DFT results

compound	symmetry	system	functional	remark	result
Ti2CN	R-3m	Zr incorporated on the Ti sublattice, 12.5% Zr doping	PBE	-	lattice parameter along the a axis 3.070 angstrom; c lattice constant 15.07 angstrom; average distance from the impurity site to the 6 nearest atoms 2.223 angstrom; relative variation of the volume per atom 3.822 %
Zn2PI	R3m	-	SevenNet-l3i5+D3(BJ) (machine-learned potential)	-	VRH shear modulus G 14.85 GPa; Hill-averaged Young's modulus 39.76 GPa; elastic tensor component C11 89.25 GPa; elastic tensor component C12 41.33 GPa; elastic tensor component C13 14.65 GPa; elastic tensor component C33 64.00 GPa
ScCd3	P63/mmc	(0001) surface, 7.4 Å film	optB88-vdW	doubtful	DOS within ~0.2 eV of E_F 0.630 states/eV per atom
CuAl	-	(100)-oriented film, around 11 Å in thickness	PBEsol	-	work function Φ 4.67 eV
BiSbSe3	R3m	ultrathin sheet, 2 ML	PBE+D3(BJ)	doubtful	ionisation energy 5.34 eV
zirconium(III) nitride (ZrN)	P63/mmc	(10-10) facet, 8.2-Å-thick slab	PBE	-	DOS within ~0.2 eV of E_F 0.385 states/eV per atom
α-sodium aluminum dioxide(11-20)	-	5.7-Å-thick slab	PBEsol+D3(BJ)	-	electron affinity 1.82 eV
ZnHg2CdS2Se2	Pmm2	-	TPSS	doubtful: it includes the strain energy of another functional's geometry	Cd3ZnS2Se2–Hg3ZnS2Se2 mixing energy (Pmm2 endmembers as reference) 1.324 meV atom⁻¹
ZrSn2S6	-	sheet	PBEsol	-	electron affinity 6.17 eV
gamma-Y2Si2O7	P21/c	(010) surface, 10.8 Å film	PBEsol	-	ionisation energy 6.51 eV
Pb4SO3	-	ultrathin sheet	HSE06@PBE	-	electron affinity 2.47 eV
Zn2Cd2Te3Se	Fmm2	-	Stillinger-Weber (force field)	-	incompressibility 53 GPa
rock-salt calcium monotelluride(110)	-	15.6-Å-thick slab	PBEsol	-	mean distance to the closest neighbouring atom 3.097 angstrom; film thickness measured between the outermost atomic centers 13.54 angstrom; shortest nearest-neighbor distance 3.022 angstrom
Pd6ZnPb	P4/mmm	neutral Zn-on-Pd antisite (site 2 of 2), 32-atom cell	r2SCAN	-	DOS within ~0.4 eV of E_F 0.660 states/eV per atom
anhydrous magnesium sulfate (MgSO4)	Cmcm	Cu incorporated on the Mg sublattice, 25% Cu doping	PBE	-	lattice parameter along the a axis 5.252 angstrom; b lattice parameter 7.973 angstrom; c lattice constant 6.646 angstrom; average distance from the impurity site to the 6 nearest atoms 2.163 angstrom; relative variation of the volume per atom 0.966 %
1T-platinum(IV) selenide	-	ultrathin sheet, layer count 1	rev-vdW-DF2	-	mean distance to the closest neighbouring atom 2.521 angstrom; distance between the outermost atomic planes 2.657 angstrom; lattice parameter along the a axis 3.711 angstrom